Computed values

crystal; symmetry; case; method; result
CoCu5Sn6; R-3; -3% biaxial strain in the (0001) plane; PBE; "D(E) averaged from about 0.4 eV below to about 0.4 eV above EF 0.408 states/eV per atom; elastic strain energy 17.89 meV/atom; average of the two in-plane principal stresses (tension taken as positive) -5.087 GPa"
monoclinic WMo3S4Te4; Pm, monoclinic; +1.5% biaxial strain in the (001) plane, other dimensions held; LDA; D(E) averaged from about 0.4 eV below to about 0.4 eV above EF 0.374 states/eV per atom
trigonal PbSiCSn; P3m1, trigonal; -; LDA; D(E) averaged from about 0.4 eV below to about 0.4 eV above EF 0.352 states/eV per atom
Au2CuIn3; P-3m1; -; PBE; D(E) averaged from about 0.4 eV below to about 0.4 eV above EF 0.416 states/eV per atom
monoclinic Hf2TiN3; C2/m, monoclinic; Immm order; WC; D(E) averaged from about 0.4 eV below to about 0.4 eV above EF 0.374 states/eV per atom
orthorhombic SnMoS4; Imma, orthorhombic; -; WC; D(E) averaged from about 0.4 eV below to about 0.4 eV above EF 0.483 states/eV per atom
W2NbMoGe2Si6; Pm; +2% biaxial strain in the (001) plane; PBEsol; "D(E) averaged from about 0.4 eV below to about 0.4 eV above EF 0.241 states/eV per atom; elastic strain energy 15.23 meV/atom; average of the two in-plane principal stresses (tension taken as positive) 8.473 GPa"
Co2Ir2NiCu3; P1; +1.6% biaxial strain in the (001) plane; LAK; "D(E) averaged from about 0.4 eV below to about 0.4 eV above EF 0.709 states/eV per atom; spin polarization near the Fermi level -39.22 %; largest atomic spin magnetic moment 2.169 μ_B"